Computed values

| Crystal | Case | Functional | Remark | Result |
|---|---|---|---|---|
| Si(111):H | reaction PH3(g) + H* → PH2* + H2(g) (exchange with a surface group; the two bonds swap partners) at a surface Si atom, 1.15 nm² supercell | transition-state theory on rev-vdW-DF2//r2SCAN+rVV10 | not checked against measurements | log10 of the reaction rate per free site in s⁻¹ from the gas at 1 Torr and 400 °C -10.8; log10 of the reaction rate per free site in s⁻¹ from the gas at 1 Torr and 600 °C -7.6; log10 of the reaction rate per free site in s⁻¹ from the gas at 1 Torr and 800 °C -5.5; log10 of the reaction rate per free site in s⁻¹ from the gas at 1 Torr and 1000 °C -4.0 |
| α-cristobalite SiO2(101) with 4.9 single silanols per nm² | etch step (*O)3SiCl + H2O(g) → (*O)2SiCl(OH) + *OH (H2O breaking the Si-O back bond), 1.63 nm² cell | transition-state theory on HSE06-D3(BJ)//r2SCAN+rVV10 | r2SCAN+rVV10 missed its lab check on barriers; a higher saddle may lie on the way | log10 of the reaction rate per free site in s⁻¹ from the gas phase at 1 Torr and 25 °C -17.1; log10 of the reaction rate per free site in s⁻¹ from the gas phase at 1 Torr and 250 °C -8.9; log10 of the reaction rate per free site in s⁻¹ from the gas phase at 1 Torr and 600 °C -4.5; log10 of the forward rate constant (s⁻¹) at 25 °C, starting from the adsorbed reactant -16.3; log10 of the forward rate constant (s⁻¹) at 250 °C, starting from the adsorbed reactant -4.2; log10 of the forward rate constant (s⁻¹) at 600 °C, starting from the adsorbed reactant 2.3 |